Calculated properties

Formula & Symmetry & Case & Theory & Remark & Result \\
\hline
Zn$_x$Cd$_{1-x}$Se (x = 0.5625)/Cd$_{0.1875}$Mg$_{0.8125}$S$_{0.75}$Se$_{0.25}$ heterojunction on a (001) Zn$_{0.75}$Cd$_{0.25}$Se substrate & - & - & HSE06 with spin–orbit coupling & - & conduction band offset E$_c$(Cd$_{0.1875}$Mg$_{0.8125}$S$_{0.75}$Se$_{0.25}$) − E$_c$(Zn$_{0.5625}$Cd$_{0.4375}$Se) 0.662 eV; valence band offset E$_v$(Zn$_{0.5625}$Cd$_{0.4375}$Se) − E$_v$(Cd$_{0.1875}$Mg$_{0.8125}$S$_{0.75}$Se$_{0.25}$) 1.06 eV; calculated E$_g$(Zn$_{0.5625}$Cd$_{0.4375}$Se) 1.79 eV; calculated E$_g$(Cd$_{0.1875}$Mg$_{0.8125}$S$_{0.75}$Se$_{0.25}$) 3.51 eV \\
B$_{13}$CN & P2$_1$/m, #11 & - & r2SCAN+rVV10 & - & calculated VBM–CBM gap 3.08 eV \\
film of Ir(001) on YPO$_4$(100) (zircon type) & - & - & r2SCAN+rVV10 & this method failed a lab check: a work of adhesion's change between two substrates & interfacial work of separation 1.04 J m⁻²; work of adhesion (lesser of the work of separation and twice the metal surface energy) 1.04 J m⁻²; contact angle (CA) 135 ° \\
AlHf$_6$NiSb & I4cm, #108 & (001) surface, NM calculation & DFT (r2SCAN) & - & γ$_{surf}$ 1.50 J m⁻² \\
BeSe(100) with a TaC(100) overlayer & - & - & r2SCAN+rVV10 & this method failed a lab check: work of separation & interfacial work of separation 1.28 J m⁻² \\
Y3Pa4C10 & I4/mmm & - & DFT (r2SCAN) & - & E$_f$ -0.45 eV/atom \\
B$_{16}$MoOs$_2$Re$_2$Ti$_{11}$ & Pmm2, #25 & - & DFT (r2SCAN) & - & V/N 10.1 Å3/atom \\
Ibam SiS2(010) on Fm-3m RbF(100) & - & - & r2SCAN+rVV10 & - & interfacial work of separation 0.161 J m⁻²; shortest interatomic distance across the interface 3.61 Å; dipole-induced potential shift at the interface 0.402 eV \\
Fm-3m Cs2ZrCl6(100) on Fm-3m Cs2TeCl6(100), fit 3 & - & - & r2SCAN+rVV10 with HSE06 band edges & - & valence band offset E$_v$(Cs$_2$ZrCl$_6$) − E$_v$(Cs$_2$TeCl$_6$) -1.17 eV; conduction band offset E$_c$(Cs$_2$ZrCl$_6$) − E$_c$(Cs$_2$TeCl$_6$) 0.568 eV \\
Al$_2$Hg$_5$Te$_8$ & I$\bar{4}$m2, #119 & - & r2SCAN+rVV10 & - & V/N 33.1 Å3/atom \\
KMgF$_3$(100)/GaP(100) interface & - & - & r2SCAN+rVV10 with HSE06 band edges & - & valence band offset E$_v$(KMgF$_3$) − E$_v$(GaP) -4.76 eV; conduction band offset E$_c$(KMgF$_3$) − E$_c$(GaP) 2.82 eV \\
CoSiTa & Pnma, #62 & - & DFT-PBEsol & - & shear modulus G 144 GPa; Young's modulus E 362 GPa \\